DFT results

* amorphous In-Ga oxide (In:Ga = 2:1), O atom (neighbours Ga at 1.98 Å (which has 5 O), In at 2.11 Å (6 O), In at 2.16 Å (6 O), In at 2.19 Å (6 O)), defect-free, quenched sample 5, 1 eV broadening, energy scale calibrated to ZnO's measured peak: LAK with a full core hole on r2SCAN geometries (remark: such values missed their lab check; a learned potential made the glass) O K-edge XANES onset energy at σ = 0.25 Mb 532.33 eV, O K-edge XAS centroid (528–548 eV) 538.52 eV, E_peak (O K-edge XAS, peak 1 of 3) 534.2 eV, O K-edge photoabsorption peak location (no. 2 of 3) 538.3 eV, photon energy at the 3rd of 3 O K-edge absorption maxima 540.3 eV
* a-In-Ga-O (cation ratio In:Ga = 1:2), O atom (neighbours Ga at 1.90 Å (which has 5 O), Ga at 1.91 Å (5 O), In at 2.15 Å (5 O)), pristine, quenched model 5, 1 eV broadening, energies calibrated against the measured ZnO peak: LAK with a full core hole on r2SCAN geometries (remark: such values missed their lab check; a learned potential made the glass) O K-edge XANES onset energy at σ = 0.25 Mb 531.88 eV, O K-edge XAS centroid (528–548 eV) 539.12 eV, E_peak (O K-edge XAS, peak 1 of 3) 534.1 eV, O K-edge photoabsorption peak location (no. 2 of 3) 537.2 eV, photon energy at the 3rd of 3 O K-edge absorption maxima 541.0 eV
* amorphous In-Ga oxide (In:Ga = 1:1), O atom (neighbours Ga at 1.84 Å (which has 4 O), Ga at 1.84 Å (4 O), In at 2.16 Å (6 O); 3.86 Å from the defect) at an O vacancy (charge 0; the missing O was bonded to 1 In and 2 Ga; nearest metals Ga at 1.4 Å, In at 1.9 Å, Ga at 2.2 Å, In at 3.6 Å and Ga at 3.7 Å), 1 eV broadening, energy scale calibrated to ZnO's measured peak: r2SCAN with a full core hole (remark: such values missed their lab check; a learned potential made the glass) O K-edge XANES onset energy at σ = 0.25 Mb 532.24 eV, O K-edge XAS centroid (528–548 eV) 539.06 eV, E_peak (O K-edge XAS, peak 1 of 4) 533.8 eV, O K-edge photoabsorption peak location (no. 2 of 4) 537.6 eV, photon energy at the 3rd of 4 O K-edge absorption maxima 542.0 eV, O K-edge XANES peak energy (peak 4 of 4) 546.3 eV
* a-In-Zn-O (cation ratio In:Zn = 2:1), O atom (neighbours Zn at 2.04 Å (which has 5 O), In at 2.08 Å (5 O), In at 2.14 Å (6 O), Zn at 2.22 Å (5 O)), pristine, quenched model 1, 1 eV broadening, energies calibrated against the measured ZnO peak: r2SCAN with half a core hole (remark: such values missed their lab check; a learned potential made the glass) O K-edge XANES onset energy at σ = 0.25 Mb 531.07 eV, O K-edge XAS centroid (528–548 eV) 538.57 eV, E_peak (O K-edge XAS, peak 1 of 5) 532.7 eV, O K-edge photoabsorption peak location (no. 2 of 5) 534.5 eV, photon energy at the 3rd of 5 O K-edge absorption maxima 539.6 eV, O K-edge XANES peak energy (peak 4 of 5) 541.4 eV